Calculated properties

When the (11-20) surface of Ga2PSb [P3m1] (8.1 Å film) is calculated with r²SCAN+rVV10, the surface energy is 0.57 J/m^2.
We ran LDA on Sc₄NS (010) [C2/m] (6.7 Å thick) (remark: doubtful: it includes the strain energy of another functional's geometry) and found that its surface energy is 1.69 J/m^2.
We ran r²SCAN on the (11-20) surface of RbLaSe2 [R-3m] (8.8 Å film) and found that its surface energy is 0.58 J/m^2.
When the (010) surface of Pd3Ag4 [Immm] (5.9 Å film) is calculated with PET-MAD-S 1.6 (machine-learned potential), the surface energy is 1.34 J/m^2.
We ran LDA on the (100) surface of Zr3TiN4 [I4/mmm] (9.0 Å film) (remark: doubtful: it includes the strain energy of another functional's geometry) and found that its surface energy is 1.81 J/m^2.
When CuRuYLa (110) [F4̄3m] (12.2 Å thick) is calculated with HSE06 (remark: doubtful: it includes the strain energy of another functional's geometry), the surface energy is 0.99 J/m^2.
When the (100) surface of CaMgIn [Pnma] (7.7 Å film) is calculated with PET-OMat-S (machine-learned potential), the surface energy is 0.68 J/m^2.
We ran mBEEF on VMg₅O₆ (010) [C2/m] (13.4 Å thick) (remark: doubtful: it includes the strain energy of another functional's geometry) and found that its surface energy is 2.35 J/m^2.
We ran HSE06 on MgS₂ (001) [Pa3̄] (12.1 Å thick) and found that its surface energy is 0.41 J/m^2.
When SrTeF₆ (100) [C2/m] (4.5 Å thick) is calculated with GGA-PBEsol, the surface energy is 0.30 J/m^2.
When SnCa₃Se₄ (110) [P4/mmm] (14.7 Å thick) is calculated with HSE03 (remark: doubtful: it includes the strain energy of another functional's geometry), the surface energy is 0.34 J/m^2.
When AgPt₂Mo (110) [P4/mmm] (3.9 Å thick) is calculated with r²SCAN+SOC, the surface energy is 2.10 J/m^2.
When the (100) surface of CaMgGe [Pnma] (14.8 Å film) is calculated with LDA (remark: doubtful: it includes the strain energy of another functional's geometry), the surface energy is 1.06 J/m^2.
When SnGa₂Te (110) [I4̄2d] (13.1 Å thick) is calculated with PET-OMat-S (machine-learned potential), the surface energy is 0.36 J/m^2.
When ZnSrO₂ (101̄0) [P3₁21] (16.3 Å thick) is calculated with r²SCAN+D3(BJ), the surface energy is 1.24 J/m^2.
We ran GGA-PBEsol on PtRhW (110) [I4mm] (11.7 Å thick) and found that its surface energy is 3.03 J/m^2.
We ran r²SCAN on CaSr₅ (010) [Pmmn] (12.5 Å thick) and found that its surface energy is 0.47 J/m^2.
When Sn₄RhLa₂ (010) [Amm2] (6.9 Å thick) is calculated with HSE06 (remark: doubtful: it includes the strain energy of another functional's geometry), the surface energy is 1.15 J/m^2.
We ran SevenNet-l3i5 (machine-learned potential) on the (101) surface of Sc4WRu5 [P4/mmm] (12.3 Å film) and found that its surface energy is 2.02 J/m^2.
When CuPdPtHf (100) [I4̄m2] (4.0 Å thick) is calculated with r²SCAN, the surface energy is 2.09 J/m^2.
When MoW₂Ta (110) [F4̄3m] (11.2 Å thick) is calculated with LDA (remark: doubtful: it includes the strain energy of another functional's geometry), the surface energy is 3.46 J/m^2.
We ran GGA-PBEsol on CdAg₂GeS₄ (100) [I4̄2m] (13.9 Å thick) and found that its surface energy is 0.66 J/m^2.
When GaCoRhHf (110) [F4̄3m] (4.3 Å thick) is calculated with r²SCAN (remark: doubtful: it includes the strain energy of another functional's geometry), the surface energy is 1.91 J/m^2.
When PtRu (112̄0) [P6̄m2] (8.2 Å thick) is calculated with rMS-RPBEl, the surface energy is 2.52 J/m^2.